Simulation summary

harmonic transition-state theory on rev-vdW-DF2 predicts that SiHF2* dissociation to SiHF* + F* on Si-terminated PtSi(011) (cell axes ordered b < a < c) (remark: this method missed its lab check on barriers) has a lg(k_fwd/s⁻¹) at 200 °C of 6.3, a lg(k_fwd/s⁻¹) at 300 °C of 7.4, a lg(k_fwd/s⁻¹) at 400 °C of 8.1 and a log10 of the reverse reaction rate per site in s⁻¹ at unit coverages and 300 °C of 6.0. PBE0-D3(BJ) predicts that gaseous Si(NMe2)3(SH) has a r(Si-N) between the central atom and the ligand of 1.717 Å, a r(Si-S) between the central atom and the ligand of 2.162 Å, an intrinsic atomic orbital charge on the central Si of 1.34 e and a QTAIM charge on the central Si of 3.06 e. HSE06 on r²SCAN geometries predicts that 4H-SiC:As (P63mc, [As] = 3.0×10²¹ cm⁻³, 6.25% of Si sites) (charge-neutral periodic doping, quasicubic site bonded to 4 carbon atoms, cell fixed to the undoped r2SCAN lattice, dopant site symmetry 3m, no spin-orbit interaction) (remark: this method missed its lab check; another form is close in energy, and other methods may prefer it) has a m*_opt (undoped host, rigid bands, same electron concentration) of 0.497 m_0 and an unscreened plasma energy of the undoped host in the rigid-band approximation at the same electron concentration of 2.90 eV. r²SCAN + Landauer transport gives the O-decorated asymmetric Σ75 (3 -4 0)/(2 -11 10) grain boundary (52.2°) in bcc Mo (lowest-energy configuration from the search, coverage 2.69 nm⁻²) (remark: this method missed its lab check on pure metals' clean boundaries; the solute changed the boundary's structure) an added area-specific resistance vs. the undoped boundary of 0.106 fΩ m², an areal resistance of 1.05 fΩ m², an average electron reflection coefficient, incident from the (3 -4 0) grain of 55.7 %, an average electron reflection coefficient, incident from the (2 -11 10) grain of 55.0 % and a G/A (Landauer) of 0.5263 ×10¹⁵ S/m². r²SCAN+rVV10 predicts that a freestanding AlN thin film with (0001) orientation and 4 cation layers derived from the wurtzite structure (P63mc) (2×2 slab, F⁻ on the positive side and H⁺ on the negative side, each at a coverage of 3 per 33 Å²) (remark: not checked against measurements) has an out-of-plane distance between metal-ion layers 1 and 2, numbered from the positively poled face of 2.493 Å, an out-of-plane distance between metal-ion layers 2 and 3, numbered from the positively poled face of 2.495 Å and an out-of-plane distance between metal-ion layers 3 and 4, numbered from the positively poled face of 2.498 Å. HSE06 predicts that Au migration by the interstitial mechanism in C (space group Fd-3m) (path: the lowest for long-range travel, charge +1) has a migration barrier of 5.21 eV. harmonic transition-state theory on RPBE//rev-vdW-DF2 gives the dissociation of adsorbed C2 into 2 C adatoms on Cu(111) (remark: only an estimate, as no saddle converged) a lg(k_fwd/s⁻¹) at 200 °C of -20.9, a lg(k_fwd/s⁻¹) at 300 °C of -15.0 and a lg(k_fwd/s⁻¹) at 400 °C of -10.8. HSE06 on r²SCAN geometries predicts that a Ga atom (bonded to 4 O; to 5 O without the defect; 3.78 Å from the defect) at interstitial H (charge -1; as a hydroxyl; nearest metals Ga at 2.4 Å, Zn at 2.5 Å, Ga at 2.5 Å, Zn at 2.7 Å and Zn at 2.8 Å) in amorphous InGaZnO4 cooled from the melt at 3 K/ps (remark: such values missed their lab check; a learned potential made the glass; it may ionize in a larger cell; metals trap two of the electrons, and in HSE06 such forms are almost never as stable as charge +1; includes a lasting rearrangement of the glass) has a ⁷¹Ga C_Q of -14.0 MHz. HSE06 ΔSCF on r²SCAN+rVV10 geometries predicts that a Cl atom (bonded to C of the surface; accepting an H bond from O) of reacted ClF3 (split into CH3Cl (with CH3 from the slab, with no bond to the surface), CH3F (with CH3 from the slab, with no bond to the surface) and 2 × F (on Si)) on low-cristobalite SiO2 (101) facet carrying trimethylsilyloxy groups at 2.4/nm² and OH at 2.4/nm² (θ = 0.61 nm⁻²) (remark: its lab check passed, but had no case like this; one of several forms of this termination; other products may be lower) has a Cl 2p3/2 core-electron binding energy (CEBE) from the adsorbate-free substrate's vacuum level on a scale anchored to one measured line of 204.84 eV. RPBE on rescaled r²SCAN geometries predicts that a free-standing 0.41 nm thick (100) film of Ag (space group Fm-3m, No. 225) (thickness of 2 atomic planes) (remark: not checked against measurements) has an E − E_bulk per atom at 0 K of 0.359 eV per atom and an excess energy per unit nominal surface area at 0 K of 0.65 J/m². PBE0-D3(BJ) gives gaseous MoOBr an energy of the broken-symmetry doublet relative to the quartet of 47.4 kJ/mol. ωB97M-V//ωB97X-D3(BJ) gives the gas-phase dissociative electron attachment e⁻ + CHClI2 → CHClI + I⁻ (remark: not checked against measurements) a thermochemical onset at 0 K of -1.10 eV. CCSD(T)//ωB97X-D3(BJ) gives the gas-phase ion-pair formation e⁻ + MoOCl(NMe2) → MoO(NMe2)⁺ + Cl⁻ + e⁻ (remark: not checked against measurements; some of this molecule's thresholds have a large triples correction; a ground state's spin is unsure) a thermochemical onset at 0 K of 8.11 eV. harmonic transition-state theory on RPBE//rev-vdW-DF2 gives AlH(CH3)2I_ad → Al(CH3)2I_ad + H_ad on Al-terminated γ-TiAl (110) (remark: an adsorbate has partly split; a reactant or product has no intact minimum) a lg(k_fwd/s⁻¹) at 200 °C of 13.0, a lg(k_fwd/s⁻¹) at 300 °C of 13.1 and a lg(k_fwd/s⁻¹) at 400 °C of 13.1. scalar-relativistic r²SCAN predicts that the isolated neutral N–Sc diatomic system (lowest state found, referenced to the free atoms) (remark: not checked against measurements) has a potential energy of interaction with the atoms 0.1 Å apart of 10773.2 eV, a potential energy of interaction with the atoms 0.125 Å apart of 7559.4 eV, a potential energy of interaction with the atoms 0.15 Å apart of 5569.1 eV, a potential energy of interaction with the atoms 0.2 Å apart of 3273.7 eV, a potential energy of interaction with the atoms 0.25 Å apart of 2051.9 eV and a potential energy of interaction with the atoms 0.3 Å apart of 1356.5 eV. rev-vdW-DF2 gives the reaction Ir(Cp)* + O* → Ir(cyclo[CCHCHCHCH])* + OH* on Ir(211) (remark: this method puts whole depositions too far uphill) a reaction energy relative to isolated adsorbed species, without coadsorbate interactions of 0.10 eV. HISS gives an unbroken, regular Si-O bond in the vicinity of the a-SiO2-on-a-InGaZnO4 interface (model no. 2) (0.8 Å into the amorphous SiO2 from interface 2, total charge 0, reaction: Si-O + H2 → Si-H + H-O) (remark: one path at one site in one model; an end point may not be fully relaxed; more than one step, with one saddle converged; the path dips below its start; not checked against measurements) an energy barrier from the initial state to the transition state of 1.86 eV. CCSD(T)//PBE0-D3(BJ) predicts that the gas-phase reaction ZnMeF → ZnF + Me (remark: the same calculation in ωB97M-V missed its lab check) has a bond dissociation enthalpy, ΔH_298 of 330.9 kJ mol⁻¹. r²SCAN+rVV10 predicts that a 3-atom Cu cluster on bare C54-TiSi2(001) (lowest-energy configuration found, surface reaction allowed) (remark: may include a change of the surface itself; it reacts with the surface, and a lower structure may well be missing; the thin slab distorts; the surface is metastable, as it has a lower form) has a minimum Cu-Cu interatomic distance in the cluster of 2.37 Å, a min. distance to a surface silicon atom of 2.23 Å, a Bader net charge on the supported cluster (positive = electron-deficient) of -1.29 e, a net spin magnetization of the cluster by Hirshfeld partitioning of 0.0 Bohr magnetons and an adhesion energy of the cluster to the support, without cluster relaxation energy (positive = attractive) of 8.80 eV. CCSD(T)//ωB97X-D3(BJ) gives the gas-phase dissociative ionization e⁻ + GaMe3(C2H4) → GaMe2(C2H4)⁺ + CH3 + 2 e⁻ (remark: not checked against measurements) a thermochemical onset at 0 K of 8.70 eV. ωB97X-D3(BJ) gives the product complex of the gas-phase ligand exchange MoO2F2 + Al(CH3)3 → MoO2(CH3)F + Al(CH3)2F (singlet) an Al–F distance (bond formed in the reaction) of 1.79 Å and a Mayer bond order for the aluminum–fluorine bond established in the course of the reaction of 0.64. r²SCAN+rVV10//rev-vdW-DF2 predicts that the reaction cyclo[C(C(C)(CH3))CCC(C)CHCH]* → CH3C(C)C(CC)CHCHCC* on Ru(0001) (remark: not checked against measurements) has a reaction energy relative to isolated adsorbed species, without coadsorbate interactions of -0.28 eV. r²SCAN+rVV10 gives rearranged bare β-Ga2O3(010) after HBr adsorption to a coverage of 5.1 nm⁻² (1.37 nm² supercell) (remark: a rebuilt layer, which a real surface needn't reach; from a provisional projection) an average Ga-O back-bond ICOHP before surface modification (bonds that stay intact, surface Ga that receives 1 added Br) of -4.55 eV and a ⟨ICOHP⟩ of intact Ga–O backbonds, after modification, surface Ga with 1 added Br of -5.02 eV. r2SCAN gives an As-for-O substitution in rutile GeO2 a QTAIM charge of the As atom with the defect in the +5 charge state of 1.81 e, a QTAIM charge of the As atom with the defect in the +3 charge state of 1.01 e, a QTAIM charge of the As atom with the defect in the +1 charge state of 0.25 e, a QTAIM charge of the As atom with the defect in the 0 charge state of -0.17 e and a QTAIM charge of the As atom with the defect in the -1 charge state of -0.24 e. B2GP-PLYP-D3(BJ)//ωB97X-D3(BJ) gives the gas-phase dissociative ionization e⁻ + RuMe(CO) → RuMe⁺ + CO + 2 e⁻ (remark: not checked against measurements; a ground state's spin is unsure) a thermochemical onset at 0 K of 9.71 eV. ωB97M-V//ωB97X-D3(BJ) gives BF(NH2)(g) dissociating to BF(g) and NH2(g) (remark: not checked against measurements) a bond dissociation energy D_0 of 3.27 eV. transition-state theory on HSE06-D3(BJ)//r²SCAN+rVV10 predicts that the reaction Mo(MeCp)(CO)2(NO) → Mo(MeCp)(CO)(NO)* + CO (Mo(MeCp)(CO)2(NO) = dicarbonyl(methylcyclopentadienyl)(nitrosyl)molybdenum) on silicon (100) surface, 2×1 dimer reconstruction, with one hydrogen atom on each dimer atom (cell footprint 1.18 nm², gas pressure set to 10 Pa) (remark: r2SCAN+rVV10 missed its lab check on sticking probabilities) has a log10 of the site-normalised net rate (s⁻¹) at 150 °C, parallel reactions not considered of -11.3, a log10 of the site-normalised net rate (s⁻¹) at 250 °C, parallel reactions not considered of -9.4, a log10 of the site-normalised net rate (s⁻¹) at 350 °C, parallel reactions not considered of -8.0 and a log10 of the site-normalised net rate (s⁻¹) at 450 °C, parallel reactions not considered of -7.0. r²SCAN-D4//ωB97X-D3(BJ) predicts that the gas-phase ion-pair formation e⁻ + Te(NMe2) → Te⁻ + NMe2⁺ + e⁻ (remark: not checked against measurements; a ground state's spin is unsure; the ion is taken intact, though it has a lower isomer) has a thermochemical onset at 0 K of 8.47 eV. LDA gives Y-substituted wurtzite AlN (16.7% cation-site substitution) ((0001) film, equibiaxial strain -3%, one SQS realization, cell contents Al40Y8N48) (remark: not checked against measurements) a longitudinal acoustic velocity along c (open circuit) of 9.55 km s⁻¹. r2SCAN gives polar orthorhombic (Pca21) ZrO2 with Sc on 9.38% of the cation sites and V on 9.38% of the cation sites (stress-free, one quasi-random Zr26Sc3V3O64 cell, single domain, axis 1 the long one and 3 along the polarization as counted from fluorite) (remark: not checked against measurements) a piezoelectric tensor component e31 of -0.95 C/m2, a piezoelectric tensor component e32 of -0.91 C/m2, a piezoelectric tensor component e15 of -0.43 C/m2 and a piezoelectric tensor component e24 of 0.45 C/m2. r2SCAN predicts that the F-43m GaAs host with sulfur incorporated at 1.56% of the arsenic lattice positions (3.4×10²⁰ cm⁻³) (without spin-orbit coupling, periodic arrangement of neutral dopant atoms, undoped bulk r2SCAN cell dimensions) (remark: the same calculation in HSE06 missed its lab check; the sampled k-points may miss some valleys) has an absorption-edge blueshift for the pristine host with as many added electrons and a uniform compensating background of 0.663 eV, an electron effective mass from the plasma frequency (undoped host in jellium, same n) of 0.176 m_0 and a Drude plasma frequency of the pristine host with the same electron concentration and a uniform compensating background of 1.64 eV. ωB97M-V//ωB97X-D3(BJ) gives the gas-phase dissociative ionization e⁻ + MoO2(acac)2 → MoO(acac)2 + O⁺ + 2 e⁻ (acac: acetylacetonato) (remark: not checked against measurements; far from the other functionals) a thermochemical onset at 0 K of 18.77 eV.